orthorhombic Ca2PPt (space group Amm2)
functional: r2SCAN
ΔEf: -1.10 eV/atom

trigonal AgNiSb2 (space group P-3m1)
functional: SevenNet-0 (machine-learned potential)
ΔEf: -0.13 eV/atom

orthorhombic Al3CuNi2 (space group Imma)
functional: PBEsol
ΔEf: -0.41 eV/atom

tetragonal AuCs2H5 (space group I4mm)
functional: PBEsol+SOC
remark: doubtful: it includes the strain energy of another functional's geometry
ΔEf: -0.21 eV/atom

monoclinic Ge2I6V (space group C2/m)
functional: r2SCAN+rVV10
ΔEf: -0.76 eV/atom

monoclinic Ga3N2Sb (space group Cm)
functional: mBEEF
remark: doubtful: it includes the strain energy of another functional's geometry
ΔEf: -0.13 eV/atom

tetragonal AgAu2Y3 (space group P4/mmm)
functional: HSE06
ΔEf: -0.72 eV/atom

Hf2WAg (space group P4/mmm)
functional: PET-MAD-S 1.6 (machine-learned potential)
ΔEf: -0.03 eV/atom